Calculated properties

Calculations on Co(C4H3O6)(H2O)3⁻ (aq) (octahedral, quartet, ligand bound by 1 alcohol O, 1 alcohol OH and 1 carboxyl O, protonated at coordinated alcohol O; ligand, in any protonation state: L-tartrate) with B3LYP-D4/C-PCM with no outer waters yield an oxygen–hydrogen bond length for the most positive hydrogen of 0.971 angstrom, a zero-point energy correction of 402.7 kJ/mol and a coordination number of Co of 6.

With detailed balance with unit sticking on rev-vdW-DF2, we obtain for MoCl3 adsorbed on Mo(110) (remark: this method missed its lab check on binding energies; some starts fell apart, so it may be short-lived) a log10 of the desorption rate constant in s⁻¹ at 200 °C of -33.3, a log10 of the desorption rate constant in s⁻¹ at 300 °C of -24.3 and a log10 of the desorption rate constant in s⁻¹ at 400 °C of -18.1.

With a collision-limit estimate on ωB97M(2)//PBE0-D3(BJ), we obtain for the gas-phase reaction GeHEt3 → GeHEt2 + Et (remark: not checked against measurements) a log10 of an upper bound on the high-pressure rate constant in s⁻¹ at 200 °C of -15.2, a log10 of an upper bound on the high-pressure rate constant in s⁻¹ at 300 °C of -8.9 and a log10 of an upper bound on the high-pressure rate constant in s⁻¹ at 400 °C of -4.5.

With LAK on r2SCAN geometries, we obtain for a Zn atom (neighbours O at 1.94, 1.97, 1.98 and 2.11 Å; nearest metal Zn at 2.80 Å; 2.64 Å from the defect) at an O vacancy (charge +2; the missing O was bonded to 2 In and 2 Zn; nearest metals In at 2.1 Å, Zn at 2.6 Å, Zn at 2.6 Å, In at 2.7 Å and Zn at 3.2 Å) in indium zinc oxide (amorphous, 1 In per 3 Zn) (remark: such values missed their lab check; a learned potential made the glass; includes a lasting rearrangement of the glass; the sign means little, as η is near 1) a QCC C_Q for Zn-67 of -14.8 MHz and a η_Q of 0.97.

Calculations on the reaction [C2H5S]* + HfCl4 → Cl* + [C2H5S]HfCl3 at a full inhibitor layer of ethanethiol (bound by EtSH + OH* → C2H5S* + H2O; 3.3 per nm²), less one molecule per cell, on OH-terminated amorphous HfO2 (6.7 OH nm⁻²) (10 Pa gas pressure, 1.19 nm² cell) with transition-state theory on optB88-vdW//r2SCAN+rVV10 (remark: not checked against measurements; in the adsorbed product the ligand only bridges to the surface; one patch of a glass that a learned potential made; with estimated vibrations) yield an E_a,des of the gaseous product at 250 °C (Arrhenius) of 1.61 eV and a log10(k_des/s⁻¹) of the gaseous product at 250 °C of 4.5.

Calculations on the etch step (*N)2SiF2 + HCl(g) → (*N)SiClF2 + *NH (HCl breaking the Si-N back bond; once the site has reacted with 1 HF) on Si3N4 (amorphous, surface F: 4.3 nm⁻², surface NH: 4.3 nm⁻²) (Si site with initial bond lengths Si-F 1.58, 1.58 Å and Si-N 1.72, 1.74 Å, breaking the 1.72 Å bond, 1.16 nm² cell) with RPBE//r2SCAN+rVV10 (remark: not checked against measurements; its edge-sharing tetrahedra may be unusually reactive; one patch of a glass that a learned potential made; one site of one small amorphous model; the surface is metastable, as it has a lower form) yield a reaction energy from separated reactants to product of 0.11 eV.

With RPBE//rev-vdW-DF2, we obtain for the reaction RuO(OH)* + H* → RuO* + H2O* on Ru/Si-terminated CsCl-type RuSi(110) (remark: the saddle is only one stage's, and another may be higher; the barrier may be too low, as DFT didn't follow the whole path; DFT didn't follow the whole path) a reaction barrier referenced to the separately adsorbed reactants of 1.18 eV.

Calculations on the reaction O(surface) + Cl2(g) → 2 Cl(surface) + 1/2 O2(g) on initially bare anatase TiO2(101), after replacing 3.4 O per nm² by 2 Cl each (1.16 nm² cell) with HSE06//r2SCAN+rVV10 (remark: not checked against measurements) yield an integral reaction energy at this coverage, averaged from zero coverage of 0.08 eV.

With r2SCAN+rVV10//rev-vdW-DF2, we obtain for the bond scission of adsorbed BHCl that gives BCl* and H* on copper (111) (remark: not checked against measurements) a ΔE_rxn (species adsorbed separately) of -0.09 eV.

Calculations on an In atom (neighbours O at 2.05, 2.13, 2.13, 2.14 and 2.33 Å; nearest metal Zn at 2.89 Å; 2.25 Å from the defect) at an O vacancy (charge +1; the missing O was bonded to 3 In and 1 Zn; nearest metals Zn at 1.9 Å, In at 2.1 Å, In at 2.2 Å, In at 2.8 Å and Zn at 3.0 Å) in amorphous In-Ga-Zn oxide (In:Ga:Zn = 5:1:3) with LAK on r2SCAN geometries (remark: a learned potential made the glass; it may ionize in a larger cell; this form is never the stable one in HSE06) yield a s-orbital spin population in the atom's PAW sphere of 0.004 electrons, a p-orbital spin population in the atom's PAW sphere of 0.000 electrons and a d spin density integrated over the atom's PAW sphere of 0.002 electrons.

Calculations on the first transition state in the aqueous cleavage of the Si-N bond of Si(SiH3)(NH2)2-NHSiH3 (a cluster model of silicon-rich nitride) by acid hydrolysis with H3O⁺ (3 further explicit waters, etchant at 1 mol/L, associative path; at this point: Si-O forms) with ωB97M-V/SMD//B3LYP-D4 yield a Wiberg bond index of the Si–N bond to the leaving group of 0.84, a charge of the central Si in Knizia's intrinsic atomic orbital scheme of 1.33 e, an IAO charge on the leaving N of -1.17 e and a bond order (Wiberg) of the nascent Si–O bond of 0.12.

With LDA, we obtain for HfO2:Ga (Pca2₁, 18.8% cation-site substitution, 4.69% of O sites vacant for charge balance) (fully relaxed, one Hf26Ga6O61 SQS, uniform shift-across (SA) switching path through Pbcm, O passing through the cation planes) (remark: the same calculation in r2SCAN+rVV10 missed its lab check; real films switch at far lower fields) an intrinsic coercive field from the maximum slope of the switching path, forward of 14.7 MV/cm and an intrinsic coercive field from the maximum slope of the switching path, backward of 19.8 MV/cm.

Calculations on the Cl–I pair (neutral atoms, isolated) (lowest electronic state found, classical scattering, repulsive part of the potential, vs. center-of-mass energy) with scalar-relativistic CCSD(T) (remark: not checked against measurements) yield a transport cross-section σ_tr at E = 100 eV of 4.71 Å², a transport cross-section σ_tr at E = 300 eV of 2.81 Å² and a transport cross-section σ_tr at E = 1000 eV of 1.41 Å².

Calculations on Hf0.5Zr0.5O2:Sb (Pca2₁, 18.8% cation-site substitution, 4.69% of O sites vacant for charge balance) (zero external stress, one Hf13Zr13Sb6O61 SQS supercell, one domain, index 1 for the long axis and 3 for the polar axis, pointing along P relative to fluorite) with r2SCAN+rVV10 (remark: not checked against measurements; uncertain, as one strain is very soft) yield a piezoelectric modulus d33 of -1.4 pm/V, a piezoelectric modulus d31 of -4.6 pm/V, a piezoelectric modulus d32 of -2.3 pm/V, a piezoelectric modulus d15 of -7.2 pm/V and a piezoelectric modulus d24 of 5.1 pm/V.

With rev-vdW-DF2, we obtain for the reaction Ir(CH2CHCH2)3* + O* → Ir(CH2CHCH2)2(CH2CHCH)* + OH* on Ir(111) a transition-state C–H bond length for the bond being broken of 1.36 angstrom, a TS H···O distance (bond formation) of 1.33 angstrom, a magnitude of the imaginary frequency at the transition state in the rigid-slab approximation of 1267 cm⁻¹, a net charge on the adsorbate at the saddle point (Bader partitioning) of -0.35 e and a ZPE correction to the forward barrier of -0.11 eV.

Calculations on GaAuLi2 (F-43m, no. 216) (crystal structure from r2SCAN) with r2SCAN + Boltzmann transport with a constant mean free path (remark: this method missed its lab check) yield a Hall carrier concentration n_H at 295 K (from the magnitude of the mean R_H) of 11.5 ×10²² cm⁻³ and a Hall mobility at 295 K divided by the mean free path in nm of 0.606 cm²/(V s).